the isolated neutral O–Sb diatomic system (lowest electronic state found, interaction energy divided by the bare nuclear Coulomb repulsion) was studied in scalar-relativistic r2SCAN (remark: not checked against measurements), where its screening function at an interatomic distance of 0.5 Å equals 0.0710, its screening function at an interatomic distance of 0.6 Å equals 0.0479, its screening function at an interatomic distance of 0.7 Å equals 0.0330, its screening function at an interatomic distance of 0.8 Å equals 0.0233, its screening function at an interatomic distance of 0.9 Å equals 0.0166 and its screening function at an interatomic distance of 1 Å equals 0.0115. the isolated neutral F–Ir diatomic system (lowest electronic state found, interaction energy divided by the bare nuclear Coulomb repulsion) was studied in scalar-relativistic r2SCAN (remark: not checked against measurements; lacks spin-orbit coupling, which matters here), where its screening function at an interatomic distance of 0.8 Å equals 0.0141, its screening function at an interatomic distance of 0.9 Å equals 0.00934, its screening function at an interatomic distance of 1 Å equals 0.00608, its screening function at an interatomic distance of 1.1 Å equals 0.00377, its screening function at an interatomic distance of 1.2 Å equals 0.00213 and its screening function at an interatomic distance of 1.3 Å equals 0.00101. an isolated pair of neutral Ti and Se atoms (lowest electronic state found, the interaction energy over the bare nuclei's repulsion) was studied in scalar-relativistic r2SCAN (remark: not checked against measurements; r2SCAN's free Ti atom has a configuration that isn't the lowest in CCSD(T)), where its screening function at an interatomic distance of 1.5 Å equals 0.00139, its screening function at an interatomic distance of 1.6 Å equals 0.000673, its screening function at an interatomic distance of 1.8 Å equals -0.000264 and its screening function at an interatomic distance of 2 Å equals -0.000740. Within scalar-relativistic r2SCAN, the isolated neutral Mn–Sb diatomic system (lowest electronic state found, interaction energy divided by the bare nuclear Coulomb repulsion) (remark: not checked against measurements) is found to have a screening function at an interatomic distance of 2.2 Å of -0.000116 and a screening function at an interatomic distance of 2.4 Å of -0.000184. an isolated pair of neutral Si and Te atoms (lowest electronic state found, the interaction energy over the bare nuclei's repulsion) was studied in scalar-relativistic r2SCAN (remark: not checked against measurements), where its screening function at an interatomic distance of 1.2 Å equals 0.00637, its screening function at an interatomic distance of 1.3 Å equals 0.00461, its screening function at an interatomic distance of 1.4 Å equals 0.00320, its screening function at an interatomic distance of 1.5 Å equals 0.00208, its screening function at an interatomic distance of 1.6 Å equals 0.00118 and its screening function at an interatomic distance of 1.8 Å equals -2.7e-05. Within scalar-relativistic r2SCAN, the isolated neutral He–Rb diatomic system (lowest electronic state found, interaction energy divided by the bare nuclear Coulomb repulsion) (remark: not checked against measurements) is found to have a screening function at an interatomic distance of 0.07 Å of 0.585, a screening function at an interatomic distance of 0.1 Å of 0.490, a screening function at an interatomic distance of 0.125 Å of 0.426, a screening function at an interatomic distance of 0.15 Å of 0.371, a screening function at an interatomic distance of 0.2 Å of 0.285 and a screening function at an interatomic distance of 0.25 Å of 0.226. the isolated neutral Fe–Sr diatomic system (lowest electronic state found, interaction energy divided by the bare nuclear Coulomb repulsion) was studied in scalar-relativistic r2SCAN (remark: not checked against measurements), where its screening function at an interatomic distance of 0.25 Å equals 0.178, its screening function at an interatomic distance of 0.3 Å equals 0.142, its screening function at an interatomic distance of 0.35 Å equals 0.110, its screening function at an interatomic distance of 0.4 Å equals 0.0863, its screening function at an interatomic distance of 0.45 Å equals 0.0696 and its screening function at an interatomic distance of 0.5 Å equals 0.0567. Within scalar-relativistic r2SCAN, the isolated neutral Na–Kr diatomic system (lowest electronic state found, interaction energy divided by the bare nuclear Coulomb repulsion) (remark: not checked against measurements) is found to have a screening function at an interatomic distance of 1.1 Å of 0.0104, a screening function at an interatomic distance of 1.2 Å of 0.00814, a screening function at an interatomic distance of 1.3 Å of 0.00638, a screening function at an interatomic distance of 1.4 Å of 0.00493, a screening function at an interatomic distance of 1.5 Å of 0.00376 and a screening function at an interatomic distance of 1.6 Å of 0.00283. Within scalar-relativistic r2SCAN, the isolated neutral Ne–Ir diatomic system (lowest electronic state found, interaction energy divided by the bare nuclear Coulomb repulsion) (remark: not checked against measurements; lacks spin-orbit coupling, which matters here) is found to have a screening function at an interatomic distance of 0.9 Å of 0.0108, a screening function at an interatomic distance of 1 Å of 0.00755, a screening function at an interatomic distance of 1.1 Å of 0.00520, a screening function at an interatomic distance of 1.2 Å of 0.00354, a screening function at an interatomic distance of 1.3 Å of 0.00239 and a screening function at an interatomic distance of 1.4 Å of 0.00162. Within scalar-relativistic r2SCAN, the isolated neutral Ne–Sr diatomic system (lowest electronic state found, interaction energy divided by the bare nuclear Coulomb repulsion) (remark: not checked against measurements) is found to have a screening function at an interatomic distance of 0.2 Å of 0.267, a screening function at an interatomic distance of 0.25 Å of 0.211, a screening function at an interatomic distance of 0.3 Å of 0.166, a screening function at an interatomic distance of 0.35 Å of 0.132, a screening function at an interatomic distance of 0.4 Å of 0.106 and a screening function at an interatomic distance of 0.45 Å of 0.0877. an isolated pair of neutral K and Bi atoms (lowest electronic state found, the interaction energy over the bare nuclei's repulsion) was studied in scalar-relativistic r2SCAN (remark: not checked against measurements; lacks spin-orbit coupling, which matters here), where its screening function at an interatomic distance of 1.8 Å equals 0.000860, its screening function at an interatomic distance of 2 Å equals 0.000480, its screening function at an interatomic distance of 2.2 Å equals 0.000275, its screening function at an interatomic distance of 2.4 Å equals 0.000116, its screening function at an interatomic distance of 2.6 Å equals 8.54e-06 and its screening function at an interatomic distance of 2.8 Å equals -6.05e-05. the isolated neutral Fe–Co diatomic system (lowest electronic state found, interaction energy divided by the bare nuclear Coulomb repulsion) was studied in scalar-relativistic r2SCAN (remark: not checked against measurements; r2SCAN's free Co atom has a configuration that isn't the lowest in CCSD(T)), where its screening function at an interatomic distance of 1.4 Å equals 0.000778, its screening function at an interatomic distance of 1.5 Å equals 0.000336, its screening function at an interatomic distance of 1.6 Å equals 4.58e-05, its screening function at an interatomic distance of 1.8 Å equals -0.000261 and its screening function at an interatomic distance of 2 Å equals -0.000388.